Calculated properties

formula & symmetry & functional & bulk modulus B [GPa] \\
\hline
Ti$_2$HgN & P6$_3$/mmc & PBEsol & 162 \\